Formula & Space group & System & Theory & Remark & Result \\
\hline
gaseous Mo(N(CH3)2)3(HCOO) & - & - & ωB97M-V//ωB97X-D3(BJ) & - & spin multiplicity M of the ground electronic state 1 \\
AlN in the flat-layer P6_3/mmc-type hexagonal structure (planarity imposed), with Zn on 12.5% and W on 4.17% of cation sites & - & stress-free, one quasi-random Al40Zn6W2N48 cell & r²SCAN & not checked against measurements & unit-cell parameter a 3.316 Å; lattice parameter c 4.251 Å \\
the reaction CH3CH2OH* → CH3CHOH* + H* on Ir(111) precovered with 1.9 (MeCp) per nm² & - & 1.61 nm² cell & harmonic transition-state theory on RPBE//rev-vdW-DF2 & - & log10 of the reverse rate constant in s⁻¹ at 300 °C, per site at unit coverages 8.2 \\
reaction W(CH3C(CH2)(CH3)N)((CH3)3CN)(N(CH3)2)2* → W((CH3)3CN)(N(CH3)2)2* + CH3C(CH2)(CH3)N* on W(110) & - & - & harmonic transition-state theory on r²SCAN+rVV10//rev-vdW-DF2 & the same calculation in rev-vdW-DF2 missed its lab check on barriers; the barrier may be far too high, as the top wasn't joined to the reactant; no saddle, as the path falls straight to the products & 200 °C forward rate constant, log10(k/s⁻¹) 7.4; 300 °C forward rate constant, log10(k/s⁻¹) 8.5; 400 °C forward rate constant, log10(k/s⁻¹) 9.2; log10 of the reverse rate constant in s⁻¹ at 300 °C, per site at unit coverages -6.7 \\
reaction of Si(CH$_{3}$)(NH$_{2}$)$_{3}$ with NH$_{3}$ to form Si(NH$_{2}$)$_{4}$ and CH$_{4}$ in the gas phase & - & - & PBE0-D3(BJ)//ωB97X-D3(BJ) & - & 298 K reaction enthalpy -68.9 kJ/mol \\
AlN & - & Al-site Be adjacent to Al-site Sc, charge +1, spin 1, about C1 symmetry, nucleus: Sc with 4 N at 2.02 to 2.14 Å, part of the defect, 3.77 Å from the atom with the most spin & PBEsol on HSE06 geometries & transition-metal guests' couplings missed their lab check; not a gapped ground state in this method & isotropic ⁴⁵Sc hyperfine coupling constant A$_{iso}$ 8.55 MHz; axial anisotropic part b of the scandium-45 hyperfine tensor (A∥ = a + 2b) 10.1 MHz \\
amorphous 2:1:1 indium-gallium-zinc oxide & - & O atom (bonded to 1 In and 2 Ga; 3.80 Å from the defect) at an O vacancy with one H 3.7 Å away (charge -1; as H on metal; the missing O was bonded to 1 In, 1 Ga and 1 Zn; the metals nearest to the vacant site are In at 2.2 Å, In at 2.6 Å, Ga at 3.3 Å, Zn at 3.6 Å and Ga at 3.8 Å) & r²SCAN & such values missed their lab check; a learned potential made the glass; it may ionize in a larger cell; metals trap two of the electrons, and in HSE06 such forms are almost never as stable as charge +1; includes a lasting rearrangement of the glass & ¹⁷O QCC (C_Q) 5.86 MHz; asymmetry parameter of the nuclear quadrupole interaction 0.25 \\
BN & F-43m & Co on B's site, charge +1, spin 1/2, about Cs symmetry, nucleus: N with 4 B at 1.54 to 1.57 Å, 3.97 Å from the atom with the most spin & r²SCAN on HSE06 geometries & - & e²Qq/h (¹⁴N) -0.28 MHz; net spin within the atom's Voronoi cell 0.017 electrons \\